## cubic In2Ge2Te7 in No. 227
GAM results
DOS within ~0.4 eV of E_F: 0.840 states/eV per atom

## orthorhombic Nb2ZrTaW4Si4 in No. 38
DFT (r2SCAN) results
DOS within ~0.4 eV of E_F: 0.657 states/eV per atom
G_VRH: 115.9 GPa
E_Hill: 298.5 GPa
ν_VRH: 0.287
polycrystalline longitudinal sound velocity: 5.776 km/s
transverse acoustic velocity v_T in polycrystalline form: 3.155 km/s

## Zr2WReS8 in Pmm2
rev-vdW-DF2 results
DOS within ~0.4 eV of E_F: 0.435 states/eV per atom

## cubic Hf4GaO8 in No. 216, -0.5% (001) biaxial strain
HSE03 results
DOS within ~0.4 eV of E_F: 0.213 states/eV per atom
energy relative to the unstrained structure: 0.293 meV per atom
avg. in-plane stress (+ = tension): -0.587 GPa

## monoclinic ordered NbS1.5Te0.25Se0.25 in No. 6
rev-vdW-DF2 results
DOS within ~0.4 eV of E_F: 0.717 states/eV per atom

## tetragonal FePt9Cu2 in No. 123
DFT (r2SCAN) results
DOS within ~0.4 eV of E_F: 0.783 states/eV per atom
spin polarization near the Fermi level: -10.11 %
maximum atom-resolved spin moment: 3.476 μB

## orthorhombic Nb3Ru5Co4 in No. 47
MS1 results
DOS within ~0.4 eV of E_F: 0.900 states/eV per atom

## rhombohedral CrBiTe2 in No. 166, at p = 4.5 GPa
DFT (r2SCAN) results
DOS within ~0.4 eV of E_F: 0.298 states/eV per atom
maximum atom-resolved spin moment: 3.064 μB

## orthorhombic CoAlGe in No. 62
DFT (r2SCAN) results
DOS within ~0.4 eV of E_F: 0.494 states/eV per atom

## monoclinic CoPtPd6Si8 in No. 6
AM05 results
DOS within ~0.4 eV of E_F: 0.266 states/eV per atom

## Nb2VPt in P42/mmc, spins alternating (001) planes
DFT (r2SCAN) results
DOS within ~0.4 eV of E_F: 0.793 states/eV per atom
maximum atom-resolved spin moment: 1.547 μB

## orthorhombic Hf11Ru in No. 71, -3.6% (010) biaxial strain
vdW-DF-C09 results
DOS within ~0.4 eV of E_F: 1.088 states/eV per atom

## Nb11Ta in Cmmm, at 6 GPa
r²SCAN+D3(BJ)-ATM results
DOS within ~0.4 eV of E_F: 1.313 states/eV per atom

## monoclinic Y3Sc2SiTe5 in No. 12, -1.6% (010) biaxial strain
r²SCAN+D3(BJ) results
DOS within ~0.4 eV of E_F: 0.276 states/eV per atom
energy relative to the unstrained structure: 6.946 meV per atom
avg. in-plane stress (+ = tension): -2.517 GPa

## Cr2TaNbC4 in P2/m
DFT (r2SCAN) results
DOS within ~0.4 eV of E_F: 0.348 states/eV per atom
spin polarization near the Fermi level: 27.38 %
maximum atom-resolved spin moment: 2.273 μB

## CoPt6Fe5 in Cmmm, at 10 GPa
DFT (PBEsol) results
DOS within ~0.4 eV of E_F: 0.844 states/eV per atom
spin polarization near the Fermi level: -30.70 %
maximum atom-resolved spin moment: 2.856 μB

## tetragonal Pd9NiCu2 in No. 123
DFT (PBEsol) results
DOS within ~0.4 eV of E_F: 1.270 states/eV per atom
spin polarization near the Fermi level: -17.96 %
maximum atom-resolved spin moment: 0.737 μB

## monoclinic Fe3Au8 in No. 12, ISPIN = 1
DFT (r2SCAN) results
remark: doubtful: the average over energy may be far from the value at the Fermi level itself, and can even change the other way
DOS within ~0.4 eV of E_F: 1.501 states/eV per atom

## monoclinic WMo2CrC4 in No. 8
TM results
DOS within ~0.4 eV of E_F: 0.253 states/eV per atom

## YCoNi3Sn6 in Cm, -1% biaxial strain in the (001) plane
DFT (PBEsol) results
DOS within ~0.4 eV of E_F: 0.574 states/eV per atom
energy relative to the unstrained structure: 1.170 meV per atom
avg. in-plane stress (+ = tension): -1.063 GPa

## triclinic C14H12N2Se4 in No. 2
r²SCAN+D3(BJ) results
DOS within ~0.4 eV of E_F: 0.092 states/eV per atom

## trigonal Fe9Al3O2 in No. 164
DFT (r2SCAN) results
DOS within ~0.4 eV of E_F: 0.651 states/eV per atom
spin polarization near the Fermi level: -46.25 %
maximum atom-resolved spin moment: 2.578 μB

## hexagonal SrRh6Sn3As in No. 187, [11-20], [1-100] shear strain component = +4.5%
DFT (r2SCAN) results
DOS within ~0.4 eV of E_F: 0.427 states/eV per atom
energy relative to the unstrained structure: 6.901 meV per atom
τ: 2.761 GPa

## Ta2Nb2SiC2 in R3m, R3m order with 21% unlike pairs
DFT (PBEsol) results
DOS within ~0.4 eV of E_F: 0.587 states/eV per atom
relative energy taking the R3m atomic ordering with 43% unlike-species pairs as zero: -18.45 meV per atom